{"formula": "Sr3C4N2", "sg": "#14", "case": "temperature: 300", "xc": "Boltzmann equation in PET-MAD, on a structure that the potential relaxed and DFT didn't", "coherence (tunnelling) conductivity normalised to total κL at room temperature (BTE, MLIP force constants) [%]": 17.32, "τ_4ph⁻¹/τ_tot⁻¹ for heat-carrying phonons at room temperature (machine-learned potential, Boltzmann equation) [%]": 18.8, "phonon mean free path at which the normalized cumulative κL reaches 0.5 (BTE with an MLFF, T = 300 K) [nm]": 8.7, "lattice thermal conductivity κa at room temperature (Boltzmann transport, ML potential) [W/m·K]": 1.76, "MLIP-BTE κl ∥ b at room temperature [W/m·K]": 1.46, "κL along c at room temperature (MLIP-BTE) [W/m·K]": 1.93}
{"formula": "Mg2SnAs2Se", "sg": "#119", "case": "temperature: 300", "xc": "Boltzmann equation in PET-MAD, on a structure that the potential relaxed and DFT didn't", "coherence (tunnelling) conductivity normalised to total κL at room temperature (BTE, MLIP force constants) [%]": 0.47, "τ_4ph⁻¹/τ_tot⁻¹ for heat-carrying phonons at room temperature (machine-learned potential, Boltzmann equation) [%]": 11.2, "phonon mean free path at which the normalized cumulative κL reaches 0.5 (BTE with an MLFF, T = 300 K) [nm]": 104.4, "lattice thermal conductivity κa at room temperature (Boltzmann transport, ML potential) [W/m·K]": 17.88, "MLIP-BTE κl ∥ b at room temperature [W/m·K]": 17.88, "κL along c at room temperature (MLIP-BTE) [W/m·K]": 9.38}
{"formula": "Cd2Ge3TeS5", "sg": "#9", "case": "temperature: 300", "xc": "Boltzmann equation in PET-MAD, on a structure that the potential relaxed and DFT didn't", "coherence (tunnelling) conductivity normalised to total κL at room temperature (BTE, MLIP force constants) [%]": 30.96, "τ_4ph⁻¹/τ_tot⁻¹ for heat-carrying phonons at room temperature (machine-learned potential, Boltzmann equation) [%]": 13.3, "phonon mean free path at which the normalized cumulative κL reaches 0.5 (BTE with an MLFF, T = 300 K) [nm]": 14.7, "lattice thermal conductivity κa at room temperature (Boltzmann transport, ML potential) [W/m·K]": 0.49, "MLIP-BTE κl ∥ b at room temperature [W/m·K]": 0.44, "κL along c at room temperature (MLIP-BTE) [W/m·K]": 0.48}
{"formula": "Rb3YBi2", "sg": "#72", "case": "temperature: 300", "xc": "Boltzmann equation in PET-MAD, on a structure that the potential relaxed and DFT didn't", "coherence (tunnelling) conductivity normalised to total κL at room temperature (BTE, MLIP force constants) [%]": 10.71, "τ_4ph⁻¹/τ_tot⁻¹ for heat-carrying phonons at room temperature (machine-learned potential, Boltzmann equation) [%]": 18.5, "phonon mean free path at which the normalized cumulative κL reaches 0.5 (BTE with an MLFF, T = 300 K) [nm]": 14.5, "lattice thermal conductivity κa at room temperature (Boltzmann transport, ML potential) [W/m·K]": 0.49, "MLIP-BTE κl ∥ b at room temperature [W/m·K]": 0.41, "κL along c at room temperature (MLIP-BTE) [W/m·K]": 0.85}
{"formula": "TlCuO", "sg": "#15", "case": "temperature: 300", "xc": "Boltzmann equation in PET-MAD, on a structure that the potential relaxed and DFT didn't", "coherence (tunnelling) conductivity normalised to total κL at room temperature (BTE, MLIP force constants) [%]": 27.28, "τ_4ph⁻¹/τ_tot⁻¹ for heat-carrying phonons at room temperature (machine-learned potential, Boltzmann equation) [%]": 21.4, "phonon mean free path at which the normalized cumulative κL reaches 0.5 (BTE with an MLFF, T = 300 K) [nm]": 3.4, "lattice thermal conductivity κa at room temperature (Boltzmann transport, ML potential) [W/m·K]": 0.51, "MLIP-BTE κl ∥ b at room temperature [W/m·K]": 0.36, "κL along c at room temperature (MLIP-BTE) [W/m·K]": 0.88}
{"formula": "CsKCdSiTe4", "sg": "#15", "case": "temperature: 300", "xc": "Boltzmann equation in PET-MAD, on a structure that the potential relaxed and DFT didn't", "coherence (tunnelling) conductivity normalised to total κL at room temperature (BTE, MLIP force constants) [%]": 46.24, "τ_4ph⁻¹/τ_tot⁻¹ for heat-carrying phonons at room temperature (machine-learned potential, Boltzmann equation) [%]": 10.5, "phonon mean free path at which the normalized cumulative κL reaches 0.5 (BTE with an MLFF, T = 300 K) [nm]": 10.5, "lattice thermal conductivity κa at room temperature (Boltzmann transport, ML potential) [W/m·K]": 0.28, "MLIP-BTE κl ∥ b at room temperature [W/m·K]": 0.27, "κL along c at room temperature (MLIP-BTE) [W/m·K]": 0.24}
{"formula": "ZrAuIn", "sg": "#216", "case": "temperature: 300", "xc": "Boltzmann equation in PET-MAD, on a structure that the potential relaxed and DFT didn't", "coherence (tunnelling) conductivity normalised to total κL at room temperature (BTE, MLIP force constants) [%]": 1.22, "τ_4ph⁻¹/τ_tot⁻¹ for heat-carrying phonons at room temperature (machine-learned potential, Boltzmann equation) [%]": 6.4, "phonon mean free path at which the normalized cumulative κL reaches 0.5 (BTE with an MLFF, T = 300 K) [nm]": 69.3, "lattice thermal conductivity κa at room temperature (Boltzmann transport, ML potential) [W/m·K]": 6.86, "MLIP-BTE κl ∥ b at room temperature [W/m·K]": 6.86, "κL along c at room temperature (MLIP-BTE) [W/m·K]": 6.86}
{"formula": "Ag2CdSnS4", "sg": "#82", "case": "temperature: 300", "xc": "Boltzmann equation in PET-MAD, on a structure that the potential relaxed and DFT didn't", "coherence (tunnelling) conductivity normalised to total κL at room temperature (BTE, MLIP force constants) [%]": 22.15, "τ_4ph⁻¹/τ_tot⁻¹ for heat-carrying phonons at room temperature (machine-learned potential, Boltzmann equation) [%]": 39.6, "phonon mean free path at which the normalized cumulative κL reaches 0.5 (BTE with an MLFF, T = 300 K) [nm]": 9.0, "lattice thermal conductivity κa at room temperature (Boltzmann transport, ML potential) [W/m·K]": 0.52, "MLIP-BTE κl ∥ b at room temperature [W/m·K]": 0.52, "κL along c at room temperature (MLIP-BTE) [W/m·K]": 0.55}
{"formula": "PtSb2", "sg": "#205", "case": "temperature: 300", "xc": "Boltzmann equation in PET-MAD, on a structure that the potential relaxed and DFT didn't", "coherence (tunnelling) conductivity normalised to total κL at room temperature (BTE, MLIP force constants) [%]": 0.73, "τ_4ph⁻¹/τ_tot⁻¹ for heat-carrying phonons at room temperature (machine-learned potential, Boltzmann equation) [%]": 4.2, "phonon mean free path at which the normalized cumulative κL reaches 0.5 (BTE with an MLFF, T = 300 K) [nm]": 117.2, "lattice thermal conductivity κa at room temperature (Boltzmann transport, ML potential) [W/m·K]": 14.80, "MLIP-BTE κl ∥ b at room temperature [W/m·K]": 14.80, "κL along c at room temperature (MLIP-BTE) [W/m·K]": 14.80, "experimental value": "thermal conductivity 0.39 W/(cm K) (single crystal, 300 K, p-type sample, intrinsic range)"}
{"formula": "KNaLiP7", "sg": "Pbca", "case": "temperature: 300", "xc": "Boltzmann equation in PET-MAD, on a structure that the potential relaxed and DFT didn't", "coherence (tunnelling) conductivity normalised to total κL at room temperature (BTE, MLIP force constants) [%]": 50.00, "τ_4ph⁻¹/τ_tot⁻¹ for heat-carrying phonons at room temperature (machine-learned potential, Boltzmann equation) [%]": 18.0, "phonon mean free path at which the normalized cumulative κL reaches 0.5 (BTE with an MLFF, T = 300 K) [nm]": 6.1, "lattice thermal conductivity κa at room temperature (Boltzmann transport, ML potential) [W/m·K]": 0.39, "MLIP-BTE κl ∥ b at room temperature [W/m·K]": 0.44, "κL along c at room temperature (MLIP-BTE) [W/m·K]": 0.18}
{"formula": "MgCdSi", "sg": "#216", "case": "temperature: 300", "xc": "Boltzmann equation in PET-MAD, on a structure that the potential relaxed and DFT didn't", "coherence (tunnelling) conductivity normalised to total κL at room temperature (BTE, MLIP force constants) [%]": 1.90, "τ_4ph⁻¹/τ_tot⁻¹ for heat-carrying phonons at room temperature (machine-learned potential, Boltzmann equation) [%]": 11.4, "phonon mean free path at which the normalized cumulative κL reaches 0.5 (BTE with an MLFF, T = 300 K) [nm]": 89.6, "lattice thermal conductivity κa at room temperature (Boltzmann transport, ML potential) [W/m·K]": 4.75, "MLIP-BTE κl ∥ b at room temperature [W/m·K]": 4.75, "κL along c at room temperature (MLIP-BTE) [W/m·K]": 4.75}
{"formula": "ZnGa2SiSb4", "sg": "I-4", "case": "temperature: 300", "xc": "Boltzmann equation in PET-MAD, on a structure that the potential relaxed and DFT didn't", "coherence (tunnelling) conductivity normalised to total κL at room temperature (BTE, MLIP force constants) [%]": 0.31, "τ_4ph⁻¹/τ_tot⁻¹ for heat-carrying phonons at room temperature (machine-learned potential, Boltzmann equation) [%]": 13.8, "phonon mean free path at which the normalized cumulative κL reaches 0.5 (BTE with an MLFF, T = 300 K) [nm]": 818.5, "lattice thermal conductivity κa at room temperature (Boltzmann transport, ML potential) [W/m·K]": 29.83, "MLIP-BTE κl ∥ b at room temperature [W/m·K]": 29.83, "κL along c at room temperature (MLIP-BTE) [W/m·K]": 26.66}
{"formula": "CuInGaPSe2", "sg": "#44", "case": "temperature: 300", "xc": "Boltzmann equation in PET-MAD, on a structure that the potential relaxed and DFT didn't", "coherence (tunnelling) conductivity normalised to total κL at room temperature (BTE, MLIP force constants) [%]": 1.01, "τ_4ph⁻¹/τ_tot⁻¹ for heat-carrying phonons at room temperature (machine-learned potential, Boltzmann equation) [%]": 16.2, "phonon mean free path at which the normalized cumulative κL reaches 0.5 (BTE with an MLFF, T = 300 K) [nm]": 165.7, "lattice thermal conductivity κa at room temperature (Boltzmann transport, ML potential) [W/m·K]": 8.81, "MLIP-BTE κl ∥ b at room temperature [W/m·K]": 8.79, "κL along c at room temperature (MLIP-BTE) [W/m·K]": 5.92}
{"formula": "K3V5O14", "sg": "#2", "case": "temperature: 300", "xc": "Boltzmann equation in PET-OMat, on a structure that the potential relaxed and DFT didn't", "coherence (tunnelling) conductivity normalised to total κL at room temperature (BTE, MLIP force constants) [%]": 38.40, "τ_4ph⁻¹/τ_tot⁻¹ for heat-carrying phonons at room temperature (machine-learned potential, Boltzmann equation) [%]": 9.5, "phonon mean free path at which the normalized cumulative κL reaches 0.5 (BTE with an MLFF, T = 300 K) [nm]": 12.0, "lattice thermal conductivity κa at room temperature (Boltzmann transport, ML potential) [W/m·K]": 0.54, "MLIP-BTE κl ∥ b at room temperature [W/m·K]": 0.63, "κL along c at room temperature (MLIP-BTE) [W/m·K]": 0.62}
{"formula": "LiGaGeSi2As2", "sg": "#160", "case": "temperature: 300", "xc": "Boltzmann equation in PET-MAD, on a structure that the potential relaxed and DFT didn't", "coherence (tunnelling) conductivity normalised to total κL at room temperature (BTE, MLIP force constants) [%]": 1.32, "τ_4ph⁻¹/τ_tot⁻¹ for heat-carrying phonons at room temperature (machine-learned potential, Boltzmann equation) [%]": 12.3, "phonon mean free path at which the normalized cumulative κL reaches 0.5 (BTE with an MLFF, T = 300 K) [nm]": 99.4, "lattice thermal conductivity κa at room temperature (Boltzmann transport, ML potential) [W/m·K]": 24.84, "MLIP-BTE κl ∥ b at room temperature [W/m·K]": 24.84, "κL along c at room temperature (MLIP-BTE) [W/m·K]": 5.33}
{"formula": "SrMgI4", "sg": "#62", "case": "temperature: 300", "xc": "Boltzmann equation in PET-MAD, on a structure that the potential relaxed and DFT didn't", "coherence (tunnelling) conductivity normalised to total κL at room temperature (BTE, MLIP force constants) [%]": 40.39, "τ_4ph⁻¹/τ_tot⁻¹ for heat-carrying phonons at room temperature (machine-learned potential, Boltzmann equation) [%]": 23.8, "phonon mean free path at which the normalized cumulative κL reaches 0.5 (BTE with an MLFF, T = 300 K) [nm]": 1.6, "lattice thermal conductivity κa at room temperature (Boltzmann transport, ML potential) [W/m·K]": 0.22, "MLIP-BTE κl ∥ b at room temperature [W/m·K]": 0.29, "κL along c at room temperature (MLIP-BTE) [W/m·K]": 0.22}
{"formula": "Na2CrO4", "sg": "#227", "case": "temperature: 300", "xc": "Boltzmann equation in PET-MAD, on a structure that the potential relaxed and DFT didn't", "coherence (tunnelling) conductivity normalised to total κL at room temperature (BTE, MLIP force constants) [%]": 18.92, "τ_4ph⁻¹/τ_tot⁻¹ for heat-carrying phonons at room temperature (machine-learned potential, Boltzmann equation) [%]": 16.6, "phonon mean free path at which the normalized cumulative κL reaches 0.5 (BTE with an MLFF, T = 300 K) [nm]": 7.1, "lattice thermal conductivity κa at room temperature (Boltzmann transport, ML potential) [W/m·K]": 2.24, "MLIP-BTE κl ∥ b at room temperature [W/m·K]": 2.24, "κL along c at room temperature (MLIP-BTE) [W/m·K]": 2.24}
{"formula": "NaZr2Ni2BiSb2", "sg": "#156", "case": "temperature: 300", "xc": "Boltzmann equation in PET-MAD, on a structure that the potential relaxed and DFT didn't", "coherence (tunnelling) conductivity normalised to total κL at room temperature (BTE, MLIP force constants) [%]": 3.00, "τ_4ph⁻¹/τ_tot⁻¹ for heat-carrying phonons at room temperature (machine-learned potential, Boltzmann equation) [%]": 6.0, "phonon mean free path at which the normalized cumulative κL reaches 0.5 (BTE with an MLFF, T = 300 K) [nm]": 18.6, "lattice thermal conductivity κa at room temperature (Boltzmann transport, ML potential) [W/m·K]": 3.79, "MLIP-BTE κl ∥ b at room temperature [W/m·K]": 3.79, "κL along c at room temperature (MLIP-BTE) [W/m·K]": 0.61}
{"formula": "MgZnF4", "sg": "Cmmm", "case": "temperature: 300", "xc": "Boltzmann equation in PET-MAD, on a structure that the potential relaxed and DFT didn't", "coherence (tunnelling) conductivity normalised to total κL at room temperature (BTE, MLIP force constants) [%]": 4.00, "τ_4ph⁻¹/τ_tot⁻¹ for heat-carrying phonons at room temperature (machine-learned potential, Boltzmann equation) [%]": 10.0, "phonon mean free path at which the normalized cumulative κL reaches 0.5 (BTE with an MLFF, T = 300 K) [nm]": 12.7, "lattice thermal conductivity κa at room temperature (Boltzmann transport, ML potential) [W/m·K]": 8.38, "MLIP-BTE κl ∥ b at room temperature [W/m·K]": 8.30, "κL along c at room temperature (MLIP-BTE) [W/m·K]": 13.92}
{"formula": "BaCu2O4", "sg": "Fmmm", "case": "temperature: 300", "xc": "Boltzmann equation in PET-MAD, on a structure that the potential relaxed and DFT didn't", "coherence (tunnelling) conductivity normalised to total κL at room temperature (BTE, MLIP force constants) [%]": 5.61, "τ_4ph⁻¹/τ_tot⁻¹ for heat-carrying phonons at room temperature (machine-learned potential, Boltzmann equation) [%]": 12.7, "phonon mean free path at which the normalized cumulative κL reaches 0.5 (BTE with an MLFF, T = 300 K) [nm]": 9.4, "lattice thermal conductivity κa at room temperature (Boltzmann transport, ML potential) [W/m·K]": 2.98, "MLIP-BTE κl ∥ b at room temperature [W/m·K]": 2.26, "κL along c at room temperature (MLIP-BTE) [W/m·K]": 17.11}
{"formula": "NaGaSnP2", "sg": "P63mc", "case": "temperature: 300", "xc": "Boltzmann equation in PET-MAD, on a structure that the potential relaxed and DFT didn't", "coherence (tunnelling) conductivity normalised to total κL at room temperature (BTE, MLIP force constants) [%]": 1.24, "τ_4ph⁻¹/τ_tot⁻¹ for heat-carrying phonons at room temperature (machine-learned potential, Boltzmann equation) [%]": 12.3, "phonon mean free path at which the normalized cumulative κL reaches 0.5 (BTE with an MLFF, T = 300 K) [nm]": 32.8, "lattice thermal conductivity κa at room temperature (Boltzmann transport, ML potential) [W/m·K]": 8.15, "MLIP-BTE κl ∥ b at room temperature [W/m·K]": 8.15, "κL along c at room temperature (MLIP-BTE) [W/m·K]": 1.53}
{"formula": "GaN", "sg": "#216", "case": "temperature: 300", "xc": "Boltzmann equation in PET-MAD, on a structure that the potential relaxed and DFT didn't", "coherence (tunnelling) conductivity normalised to total κL at room temperature (BTE, MLIP force constants) [%]": 1.00, "τ_4ph⁻¹/τ_tot⁻¹ for heat-carrying phonons at room temperature (machine-learned potential, Boltzmann equation) [%]": 6.9, "phonon mean free path at which the normalized cumulative κL reaches 0.5 (BTE with an MLFF, T = 300 K) [nm]": 263.9, "lattice thermal conductivity κa at room temperature (Boltzmann transport, ML potential) [W/m·K]": 219.95, "MLIP-BTE κl ∥ b at room temperature [W/m·K]": 219.95, "κL along c at room temperature (MLIP-BTE) [W/m·K]": 219.95, "experimental value": "GaN (P63mc): thermal conductivity 2 W/(cm K) (single crystal, 1e+18 carriers per cm³, in the basal plane, 298 K, n-type, laser flash), thermal conductivity 200 W/(m K) (along c)"}
{"formula": "NaCuO2", "sg": "Cmcm", "case": "temperature: 300", "xc": "Boltzmann equation in PET-MAD, on a structure that the potential relaxed and DFT didn't", "coherence (tunnelling) conductivity normalised to total κL at room temperature (BTE, MLIP force constants) [%]": 4.00, "τ_4ph⁻¹/τ_tot⁻¹ for heat-carrying phonons at room temperature (machine-learned potential, Boltzmann equation) [%]": 16.0, "phonon mean free path at which the normalized cumulative κL reaches 0.5 (BTE with an MLFF, T = 300 K) [nm]": 9.8, "lattice thermal conductivity κa at room temperature (Boltzmann transport, ML potential) [W/m·K]": 3.87, "MLIP-BTE κl ∥ b at room temperature [W/m·K]": 4.25, "κL along c at room temperature (MLIP-BTE) [W/m·K]": 18.33}
{"formula": "Bi3SbO7", "sg": "#2", "case": "temperature: 300", "xc": "Boltzmann equation in PET-MAD, on a structure that the potential relaxed and DFT didn't", "coherence (tunnelling) conductivity normalised to total κL at room temperature (BTE, MLIP force constants) [%]": 37.48, "τ_4ph⁻¹/τ_tot⁻¹ for heat-carrying phonons at room temperature (machine-learned potential, Boltzmann equation) [%]": 17.0, "phonon mean free path at which the normalized cumulative κL reaches 0.5 (BTE with an MLFF, T = 300 K) [nm]": 3.9, "lattice thermal conductivity κa at room temperature (Boltzmann transport, ML potential) [W/m·K]": 1.19, "MLIP-BTE κl ∥ b at room temperature [W/m·K]": 1.02, "κL along c at room temperature (MLIP-BTE) [W/m·K]": 1.77}
{"formula": "Mg4ZnBeN4", "sg": "#123", "case": "temperature: 300, grain: 20", "xc": "Boltzmann equation in PET-MAD, on a structure that the potential relaxed and DFT didn't", "coherence (tunnelling) conductivity normalised to total κL at room temperature (BTE, MLIP force constants) [%]": 0.82, "τ_4ph⁻¹/τ_tot⁻¹ for heat-carrying phonons at room temperature (machine-learned potential, Boltzmann equation) [%]": 4.8, "phonon mean free path at which the normalized cumulative κL reaches 0.5 (BTE with an MLFF, T = 300 K) [nm]": 100.1, "lattice thermal conductivity κa at room temperature (Boltzmann transport, ML potential) [W/m·K]": 38.62, "MLIP-BTE κl ∥ b at room temperature [W/m·K]": 38.62, "κL along c at room temperature (MLIP-BTE) [W/m·K]": 26.13}
{"formula": "NaCaLuZn3O6", "sg": "#19", "case": "temperature: 300", "xc": "Boltzmann equation in PET-MAD, on a structure that the potential relaxed and DFT didn't", "coherence (tunnelling) conductivity normalised to total κL at room temperature (BTE, MLIP force constants) [%]": 38.22, "τ_4ph⁻¹/τ_tot⁻¹ for heat-carrying phonons at room temperature (machine-learned potential, Boltzmann equation) [%]": 11.7, "phonon mean free path at which the normalized cumulative κL reaches 0.5 (BTE with an MLFF, T = 300 K) [nm]": 13.5, "lattice thermal conductivity κa at room temperature (Boltzmann transport, ML potential) [W/m·K]": 1.73, "MLIP-BTE κl ∥ b at room temperature [W/m·K]": 1.90, "κL along c at room temperature (MLIP-BTE) [W/m·K]": 1.57}
{"formula": "NiAl2GeO6", "sg": "#146", "case": "temperature: 300", "xc": "Boltzmann equation in PET-OMat, on a structure that the potential relaxed and DFT didn't", "coherence (tunnelling) conductivity normalised to total κL at room temperature (BTE, MLIP force constants) [%]": 2.75, "τ_4ph⁻¹/τ_tot⁻¹ for heat-carrying phonons at room temperature (machine-learned potential, Boltzmann equation) [%]": 2.3, "phonon mean free path at which the normalized cumulative κL reaches 0.5 (BTE with an MLFF, T = 300 K) [nm]": 56.8, "lattice thermal conductivity κa at room temperature (Boltzmann transport, ML potential) [W/m·K]": 13.89, "MLIP-BTE κl ∥ b at room temperature [W/m·K]": 13.89, "κL along c at room temperature (MLIP-BTE) [W/m·K]": 16.78}
{"formula": "CuBSe2", "sg": "#122", "case": "temperature: 300", "xc": "Boltzmann equation in PET-MAD, on a structure that the potential relaxed and DFT didn't", "coherence (tunnelling) conductivity normalised to total κL at room temperature (BTE, MLIP force constants) [%]": 3.01, "τ_4ph⁻¹/τ_tot⁻¹ for heat-carrying phonons at room temperature (machine-learned potential, Boltzmann equation) [%]": 8.9, "phonon mean free path at which the normalized cumulative κL reaches 0.5 (BTE with an MLFF, T = 300 K) [nm]": 78.5, "lattice thermal conductivity κa at room temperature (Boltzmann transport, ML potential) [W/m·K]": 6.25, "MLIP-BTE κl ∥ b at room temperature [W/m·K]": 6.25, "κL along c at room temperature (MLIP-BTE) [W/m·K]": 6.93}
{"formula": "CdZnW2N4", "sg": "#164", "case": "temperature: 300", "xc": "Boltzmann equation in PET-MAD, on a structure that the potential relaxed and DFT didn't", "coherence (tunnelling) conductivity normalised to total κL at room temperature (BTE, MLIP force constants) [%]": 0.77, "τ_4ph⁻¹/τ_tot⁻¹ for heat-carrying phonons at room temperature (machine-learned potential, Boltzmann equation) [%]": 10.5, "phonon mean free path at which the normalized cumulative κL reaches 0.5 (BTE with an MLFF, T = 300 K) [nm]": 34.4, "lattice thermal conductivity κa at room temperature (Boltzmann transport, ML potential) [W/m·K]": 35.61, "MLIP-BTE κl ∥ b at room temperature [W/m·K]": 35.61, "κL along c at room temperature (MLIP-BTE) [W/m·K]": 2.95}
{"formula": "BaNiO3", "sg": "#194", "case": "temperature: 300, grain: 50", "xc": "Boltzmann equation in PET-MAD, on a structure that the potential relaxed and DFT didn't", "coherence (tunnelling) conductivity normalised to total κL at room temperature (BTE, MLIP force constants) [%]": 0.83, "τ_4ph⁻¹/τ_tot⁻¹ for heat-carrying phonons at room temperature (machine-learned potential, Boltzmann equation) [%]": 11.4, "phonon mean free path at which the normalized cumulative κL reaches 0.5 (BTE with an MLFF, T = 300 K) [nm]": 24.1, "lattice thermal conductivity κa at room temperature (Boltzmann transport, ML potential) [W/m·K]": 3.13, "MLIP-BTE κl ∥ b at room temperature [W/m·K]": 3.13, "κL along c at room temperature (MLIP-BTE) [W/m·K]": 43.89}
{"formula": "NiPdS2", "sg": "#47", "case": "temperature: 300", "xc": "Boltzmann equation in PET-MAD, on a structure that the potential relaxed and DFT didn't", "coherence (tunnelling) conductivity normalised to total κL at room temperature (BTE, MLIP force constants) [%]": 0.18, "τ_4ph⁻¹/τ_tot⁻¹ for heat-carrying phonons at room temperature (machine-learned potential, Boltzmann equation) [%]": 8.3, "phonon mean free path at which the normalized cumulative κL reaches 0.5 (BTE with an MLFF, T = 300 K) [nm]": 105.3, "lattice thermal conductivity κa at room temperature (Boltzmann transport, ML potential) [W/m·K]": 44.44, "MLIP-BTE κl ∥ b at room temperature [W/m·K]": 42.18, "κL along c at room temperature (MLIP-BTE) [W/m·K]": 28.53}
{"formula": "Be2ZnAs2", "sg": "#115", "case": "temperature: 300", "xc": "Boltzmann equation in PET-MAD, on a structure that the potential relaxed and DFT didn't", "coherence (tunnelling) conductivity normalised to total κL at room temperature (BTE, MLIP force constants) [%]": 2.75, "τ_4ph⁻¹/τ_tot⁻¹ for heat-carrying phonons at room temperature (machine-learned potential, Boltzmann equation) [%]": 15.8, "phonon mean free path at which the normalized cumulative κL reaches 0.5 (BTE with an MLFF, T = 300 K) [nm]": 17.6, "lattice thermal conductivity κa at room temperature (Boltzmann transport, ML potential) [W/m·K]": 6.91, "MLIP-BTE κl ∥ b at room temperature [W/m·K]": 6.91, "κL along c at room temperature (MLIP-BTE) [W/m·K]": 4.67}